{"compound": "the reaction MoOCl4* → MoCl4* + O* on Mo(321) precovered with 5.4 Al per nm²", "system": "1.11 nm² cell", "method": "r²SCAN+rVV10//rev-vdW-DF2", "remark": "the same calculation in rev-vdW-DF2 missed its lab check on clean surfaces' barriers; an adsorbed state may be short-lived; it may split as it lands", "activation barrier from the adsorbed reactant [eV]": 0.49}
{"compound": "reaction Rh(acac)(cod)* → Rh(cod)* + acac* on Rh(111) precovered with 4.5 C2H5 per nm²", "system": "1.57 nm² cell, acac: acetylacetonate, cod: 1,5-cyclooctadiene", "method": "RPBE//rev-vdW-DF2", "remark": "the barrier may be too high, as the path starts above the reactants' lowest state; the reactant is unbound in this method, so this means little", "activation barrier from the adsorbed reactant [eV]": 4.11}
{"compound": "decomposition of chemisorbed or physisorbed Ti(CH3)Cl2 to surface-bound Ti(CH3)Cl and Cl on Si/Ti-terminated Ti5Si3(0001)", "method": "optB88-vdW//rev-vdW-DF2", "remark": "the same calculation in rev-vdW-DF2 missed its lab check; the program warned about an electronic state", "activation barrier from the adsorbed reactant [eV]": 0.38}
{"compound": "reaction Ru(dmpd)2* → Ru(dmpd)* + dmpd* on Ru(0001) precovered with 3.8 NH per nm²", "system": "1.59 nm² cell, dmpd: 2,4-dimethylpentadienyl", "method": "rev-vdW-DF2", "remark": "this method missed its lab check on clean surfaces' barriers; the path may rise further; only an estimate, as no saddle converged", "activation barrier from the adsorbed reactant [eV]": 0.39}
{"compound": "elementary step CCCH2CH2C(O)O* + * → CCCH2CH2CO* + O* on Ir(100)", "method": "rev-vdW-DF2", "remark": "this method missed its lab check", "activation barrier from the adsorbed reactant [eV]": 0.31}
{"compound": "AlHI2(ads) → AlHI(ads) + I(ads) on Al-terminated Ni2Al3(10-11)", "method": "r²SCAN+rVV10//rev-vdW-DF2", "remark": "the same calculation in rev-vdW-DF2 missed its lab check", "activation barrier from the adsorbed reactant [eV]": 0.21, "energy of the transition state relative to the gas-phase reactant [eV]": -2.61}
{"compound": "reaction Cu(hfac)2* → Cu(hfac)* + hfac* on Al/Cu-terminated η2-CuAl(001) (axes b < c < a)", "system": "hfac: hexafluoroacetylacetonate", "method": "rev-vdW-DF2", "remark": "this method missed its lab check; it probably has a faster way to split; an earlier saddle may be higher", "activation barrier from the adsorbed reactant [eV]": 0.28, "energy of the transition state relative to the gas-phase reactant [eV]": -4.95}
{"compound": "Al(CH3O)I2* → Al(CH3O)I* + I* step on Al-terminated D0₂₃-ZrAl3(110)", "method": "r²SCAN+rVV10//rev-vdW-DF2", "remark": "the same calculation in rev-vdW-DF2 missed its lab check", "activation barrier from the adsorbed reactant [eV]": 0.05, "energy of the transition state relative to the gas-phase reactant [eV]": -3.15}